gaseous NbF5(NCMe)⁻, doublet, in loosely held pieces, anion of: (acetonitrile)pentafluoroniobium by ωB97X-D3(BJ) → smallest Nb–F separation 1.886 Å, distance between Nb and N 6.397 Å